Calculated properties

Within DFT-r2SCAN, intermetallic Ti2VSn (110) (P4/mmm, no. 123) (film 9.3 angstroms in thickness) (remark: doubtful: it includes the strain energy of another functional's geometry) is found to have a surface energy of 1.68 J/m².
Within DFT-PBEsol, intermetallic Pt3Ag2 (10-11) (P-3m1, no. 164) (film 9.4 angstroms in thickness) is found to have a surface energy of 1.75 J/m².
The (110) surface of TiRuFeGe (F-43m) (4.2 Å film) was studied in DFT-PBEsol (remark: doubtful), where its surface energy equals 2.32 J/m².
intermetallic PdAu6In2 (010) (C2/m, no. 12) (film 8.2 angstroms in thickness) was studied in DFT-HSE06 (remark: doubtful: it includes the strain energy of another functional's geometry), where its surface energy equals 1.00 J/m².
intermetallic SrIr2In2 (100) (I4/mmm, no. 139) (film 4.5 angstroms in thickness) was studied in DFT-HSE06 (remark: doubtful: it includes the strain energy of another functional's geometry), where its surface energy equals 1.03 J/m².
Within DFT-PBEsol, a (100)-oriented surface of Sc2InN3 (scandium indium nitride) (P4/nmm, no. 129) (film 4.8 angstroms in thickness) is found to have a surface energy of 2.68 J/m².
Within SevenNet-0+D3(BJ) (machine-learned potential), the (010) surface of K2AuCoO4 (Amm2) (4.4 Å film) is found to have a surface energy of 0.32 J/m².
Within DFT-PBEsol, Zr5C4N (010) (Immm, no. 71) (film 7.0 angstroms in thickness) is found to have a surface energy of 1.79 J/m².
Within DFT-PBEsol, intermetallic MgTiAu4 (101) (P4/mmm, no. 123) (film 12.7 angstroms in thickness) is found to have a surface energy of 1.65 J/m².
ordered PbSe0.5Te0.5 (010) (C2/m, no. 12) (film 11.1 angstroms in thickness) was studied in DFT-PBEsol, where its surface energy equals 0.43 J/m².
A (110)-oriented surface of NbRu3Ge2 (niobium ruthenium germanide) (P4/mmm, no. 123) (film 8.5 angstroms in thickness) was studied in DFT-r2SCAN, where its surface energy equals 1.60 J/m².
intermetallic Mg5Y (101) (P4/mmm, no. 123) (film 6.7 angstroms in thickness) was studied in TM (remark: doubtful: it includes the strain energy of another functional's geometry), where its surface energy equals 1.05 J/m².